Computed values

rev-vdW-DF2//r2SCAN+rVV10 run on SiHMe3 adsorbed on α-cristobalite SiO2(101) with 4.9 Si-CH3 per nm², intact molecule, surface coverage 0.61 nm^-2 (remark: not checked against measurements) finished: adsorption energy, negative when adsorption is favourable = -0.28 eV
r2SCAN+rVV10 run on W(CO)6 on β-Si3N4(0001) with 6.0 F and 6.0 NH per nm², intact molecule, surface coverage 0.67 nm^-2 (remark: not checked against measurements) finished: adsorption energy, negative when adsorption is favourable = -0.55 eV
r2SCAN+rVV10 run on B2H6 on the bare tungsten (110) surface, intact molecule, surface coverage 0.88 nm^-2 (remark: this method missed its lab check; partly dissociated, with a bond stretched by over 18%; at best metastable, as a reacted form is lower in r2SCAN+rVV10) finished: adsorption energy, negative when adsorption is favourable = -1.54 eV
rev-vdW-DF2 run on cyclo[CH2CH2CH2CH2CH2] adsorbed on Mo/N-terminated β-Mo2N(001) (remark: this method missed its lab check) finished: surface binding energy of the adsorbate, E_b (negative if bound) = -0.63 eV, formation energy with CH4(g) and H2(g) as reference states = 2.83 eV
HSE06-D3//r2SCAN+rVV10 run on AlEt3 adsorbed on fluorinated monoclinic HfO2(001), with 7.6 bridging F per nm², intact molecule, surface coverage 0.95 nm^-2 (remark: not checked against measurements; one of several forms of this termination; counts from the monomer, though the vapour can be largely dimers; the surface is metastable, as it has a lower form) finished: adsorption energy, negative when adsorption is favourable = -2.16 eV
RPBE//rev-vdW-DF2 run on Ru(PhEt)(chd) adsorbed on Ru(0001), PhEt: ethylbenzene, chd: 1,3-cyclohexadiene (remark: the same calculation in rev-vdW-DF2 missed its lab check) finished: surface binding energy of the adsorbate, E_b (negative if bound) = 0.39 eV, formation energy referenced to solid Ru and gas-phase CH4 and H2 = 17.26 eV
rev-vdW-DF2//r2SCAN+rVV10 run on Si2H6 adsorbed on clean Ge(100)-(2×2), primitive cell, buckled dimers, intact molecule, surface coverage 0.78 nm^-2 (remark: the same calculation in r2SCAN+rVV10 missed its lab check; at best metastable, as a reacted form is lower in r2SCAN+rVV10) finished: adsorption energy, negative when adsorption is favourable = -0.46 eV
RPBE//rev-vdW-DF2 run on Cu(111) with adsorbed CH3CH(CH3)OH (remark: the same calculation in rev-vdW-DF2 missed its lab check) finished: surface binding energy of the adsorbate, E_b (negative if bound) = 0.18 eV, E_f [CH4(g)/H2O(g)/H2(g) reference] = 2.77 eV
RPBE-D3//r2SCAN+rVV10 run on Si2Cl6 adsorbed on amorphous Al2O3 with 7.2 OH per nm², coverage 0.90 per nm², intact (remark: not checked against measurements; one small patch, and a learned potential made the glass; the surface is metastable, as it has a lower form; a bond of the surface opens) finished: adsorption energy, negative when adsorption is favourable = -1.02 eV
HSE06-D3//r2SCAN+rVV10 run on SiCl4 on the Si(100)-(2×1):F surface, one F on every dimer atom, intact molecule, surface coverage 0.85 nm^-2 (remark: not checked against measurements) finished: adsorption energy, negative when adsorption is favourable = -0.36 eV
r2SCAN+rVV10//rev-vdW-DF2 run on Al(acac)Cl2 adsorbed on Al/Ir-terminated IrAl(110), acac: acetylacetonate (remark: the same calculation in rev-vdW-DF2 missed its lab check; some starts fell apart, so it may be short-lived) finished: surface binding energy of the adsorbate, E_b (negative if bound) = -2.15 eV, E_f [Al(s)/CH4(g)/H2O(g)/HCl(g)/H2(g) references] = -0.59 eV
rev-vdW-DF2//r2SCAN+rVV10 run on NH3 adsorbed on fluorinated rutile SnO2(110), with 4.7 terminal F and 4.7 bridging F per nm², coverage 0.78 per nm², intact (remark: not checked against measurements; depends on the slab's thickness) finished: adsorption energy, negative when adsorption is favourable = -1.08 eV
r2SCAN+rVV10 run on SiHCl3 on bare θ-TaN(0001) with an Ta outermost layer, intact molecule, surface coverage 1.12 nm^-2 (remark: this method missed its lab check; the surface is metastable, as it has a lower form; at best metastable, as a reacted form is lower in r2SCAN+rVV10) finished: adsorption energy, negative when adsorption is favourable = -0.74 eV
RPBE run on TiN(111) with 1 ML O on the next N sites, H on 1/3 of the O, and adsorbed O2, intact molecule, surface coverage 1.08 nm^-2 (remark: not checked against measurements; an idealized termination; at best metastable, as a reacted form is lower in r2SCAN+rVV10; a bond of the surface opens) finished: adsorption energy, negative when adsorption is favourable = -2.15 eV
r2SCAN+rVV10 run on Mo(CO)6 adsorption on clean P4_2/mnm TiO2(110), intact molecule, surface coverage 0.87 nm^-2 (remark: not checked against measurements; depends on the slab's thickness) finished: adsorption energy, negative when adsorption is favourable = -0.89 eV
rev-vdW-DF2 run on Mo(321) with adsorbed C6H6 (remark: this method missed its lab check) finished: surface binding energy of the adsorbate, E_b (negative if bound) = -2.47 eV, formation energy with CH4(g) and H2(g) as reference states = 3.89 eV
r2SCAN+rVV10 run on HCl adsorbed on fluorinated bixbyite Y2O3(111), with 3.1 bridging F per nm², coverage 0.52 per nm², intact (remark: not checked against measurements; at best metastable, as a reacted form is lower in r2SCAN+rVV10) finished: adsorption energy, negative when adsorption is favourable = -0.41 eV
optB88-vdW//rev-vdW-DF2 run on MoF5 adsorbed on Si-terminated Mo5Si3(110) (remark: the same calculation in rev-vdW-DF2 missed its lab check; some starts fell apart, so it may be short-lived) finished: surface binding energy of the adsorbate, E_b (negative if bound) = -2.70 eV, formation energy referenced to solid Mo and gas-phase HF and H2 = -3.73 eV
r2SCAN+rVV10 run on Hf(NMe2)4 adsorbed on bare CoSi2(111), ending in a Si-Co-Si trilayer, intact molecule, surface coverage 0.91 nm^-2 (remark: not checked against measurements) finished: adsorption energy, negative when adsorption is favourable = -3.88 eV
ωB97M-V//r2SCAN+rVV10 run on TiF4 on hydroxylated monoclinic ZrO2(-111) with 4.5 bridging OH per nm², intact molecule, surface coverage 0.75 nm^-2 (remark: not checked against measurements; a bond of the surface opens) finished: adsorption energy, negative when adsorption is favourable = -3.13 eV
r2SCAN+rVV10 run on NF3 adsorbed on Si0.5Ge0.5(100)-(2×1), with one Cl on each dimer atom, coverage 0.82 per nm², intact (remark: not checked against measurements; one random arrangement of the alloy; at best metastable, as a reacted form is lower in r2SCAN+rVV10) finished: adsorption energy, negative when adsorption is favourable = -0.17 eV
RPA@PBEsol//r2SCAN+rVV10 run on clean MgO(100) with adsorbed H2O, intact molecule, surface coverage 0.71 nm^-2 finished: adsorption energy, negative when adsorption is favourable = -0.47 eV
RPBE//rev-vdW-DF2 run on Rh(acac)(cod) adsorbed on Rh(111) precovered with 2.5 CH3 per nm², 1.57 nm² cell, acac: acetylacetonate, cod: 1,5-cyclooctadiene (remark: the same calculation in rev-vdW-DF2 missed its lab check on clean surfaces; the layer rearranges into a higher form than its reference, and a lower one may exist; the search may have missed a lower arrangement of the layer) finished: surface binding energy of the adsorbate, E_b (negative if bound) = 0.29 eV, adsorption energy penalty vs. the clean surface (positive = weaker binding) = -0.21 eV
r2SCAN+rVV10 run on clean Cu2O(111) with adsorbed HfI4, intact molecule, surface coverage 0.81 nm^-2 (remark: not checked against measurements; partly dissociated, with a bond stretched by over 18%; the surface is metastable, as it has a lower form; at best metastable, as a reacted form is lower in r2SCAN+rVV10; a bond of the surface opens) finished: adsorption energy, negative when adsorption is favourable = -5.17 eV